Simulation summary

orthorhombic cobalt silicide Co2Si (Pnma, orthorhombic), randomly placed Si vacancies, 9% of Si sites or 3.1 defects per 100 total sites, initial magnetic moments parallel | r²SCAN on PBEsol geometries (remark: any ferromagnetism of this host is weak, and may not be real; this functional tends to overestimate metals' moments) | density of states at the Fermi level 0.62 states/(eV atom)
wurtzite GaN (P63mc), B on Ga's site next to a vacancy of N, net spin 1 μB at charge +2 and 0 μB at charge +1, in a metastable form at charge +1 | HISS (remark: one charge is never the lowest (negative U); this method missed its lab check) | transition level above valence band (+2/+1) 1.16 eV | transition level below conduction band (+2/+1) 2.90 eV